Calculated properties

compound  symmetry  system  method  remark  magnetic moment [Bohr magnetons per atom]  measured
CrMoN2  R-3m  -  optB88-vdW  not the ground state  0.7  -
Li2CoGeO4  P2/m, #10  +1% uniaxial deformation along [010]  DFT (PBE)  -  0.4  -
Fe3CoPt4Ni4  Pmm2  -  DFT (r2SCAN)  -  1.3  -
CoTe  P63/mmc  on the lattice of CrTe  DFT (r2SCAN)  -  0.9  -
TiCoMoAl  F-43m, #216  lattice fixed to that of TiWMoAl  LDA (VWN)  -  0.7  -
Nb2RuCo3  P63/mmc, #194  -  DFT (PBEsol)  -  0.2  -
Mo2V2S5Se3  P3m1, #156  -0.8% uniaxial deformation along [1-100]  PBE+D3(BJ)  -  0.1  -
HfZr2VO8  Amm2, #38  -  DFT (r2SCAN)  -  0.1  -
Fe2AuGa  Fm-3m, #225  -  revTPSS  -  1.2  -
VCo6Ge3Si3  P6mm, #183  -  PW91  -  0.1  -
hcp nickel  P63/mmc, #194  -  DFT (PBE)  -  0.6  Ni (fcc, Fm-3m): saturation moment per atom = 0.604 μB (0 K)
MnNiTi2O6  R3  -  mBJ  -  0.3  -
V2STe2  P3m1, #156  -  hybrid DFT (HSE06)  -  0.0  -
SrCuFeO3  P2/m, #10  -  DFT (r2SCAN)  -  0.5  -
pyrochlore Sm2Hf2O7  -  -  B3LYP+D3(BJ)-ATM  -  0.9  -
MnCo3PbGa3  R3, #146  +1% biaxial strain parallel to (0001)  DFT (PBEsol)  -  0.6  -
TiZr2Ge  R-3m, #166  -  DFT (PBE)  not the ground state  0.0  -
CuNi  P4/mmm, #123  -  DFT (PBEsol)  -  0.2  -
FeNiB2  Amm2  -  AM05  -  0.2  -
VSClBr  Imm2, #44  -  PBE+D3(BJ)  -  0.3  -
RhCo  P-6m2, #187  +2% biaxial strain parallel to (0001)  rev-vdW-DF2  -  1.2  -
NiSnBr6  R3, #146  -  DFT (LDA)  -  0.2  -
Mn2Fe3Pt4Ni3  Amm2, #38  +3% uniaxial deformation along [001], cell otherwise fixed  DFT (PBE)  -  1.6  -
CoRhAs  P-62m, #189  P = 6 GPa  DFT (LDA)  -  0.3  -